Computed values

Calculations on NaLaTe2 (space group R-3m) with optB88-vdW yield a θ$_D$^el of 200.6 K.

Calculations on LaSb$_2$O$_4$Br (space group P4/mmm) with DFT (PBEsol) yield a θ$_D$^el of 310.0 K.

Calculations on RuPdZn$_2$ (space group P4/mmm) with DFT (PBEsol) yield a θ$_D$^el of 360.3 K.

Calculations on ScPdCoIn (space group F-43m) with GAM yield a θ$_D$^el of 357.6 K.

With DFT (PBEsol), we obtain for YAlO$_3$ (space group P2$_1$/m) a θ$_D$^el of 541.0 K.

With DFT (PBEsol), we obtain for BaPdO$_3$ (space group P6$_3$22) a θ$_D$^el of 318.4 K.

With DFT (PBEsol), we obtain for Ag$_2$PbSeTe$_2$ (space group Cmc2$_1$) a θ$_D$^el of 98.28 K.

Calculations on RbKZn2P2 (space group P-3m1) with DFT (PBEsol) yield a θ$_D$^el of 321.3 K.

With DFT (PBEsol), we obtain for KNaLi2Be4SbP3 (space group Cm) a θ$_D$^el of 411.6 K.

Calculations on Li2TlAsCl6 (space group R-3) with DFT (PBEsol) yield a θ$_D$^el of 192.9 K.

Calculations on Zr$_2$TiAg (space group P4/mmm) with DFT (PBEsol) yield a θ$_D$^el of 306.0 K.

With DFT (PBEsol), we obtain for B$_7$NSb$_6$ (space group R3) a θ$_D$^el of 510.7 K.

With DFT (PBEsol), we obtain for Ca$_4$Pd$_4$LiZn (space group C2/m) a θ$_D$^el of 279.1 K.

With DFT-LDA, we obtain for NaS2F2 (space group C2/m) a θ$_D$^el of 348.8 K.

With DFT (PBEsol), we obtain for ordered AgAlS$_{1.5}$Te$_{0.5}$ (space group C2) a θ$_D$^el of 242.1 K.

With GAM, we obtain for Ba$_2$ZnO$_2$ClBr (space group I4mm) a θ$_D$^el of 228.0 K.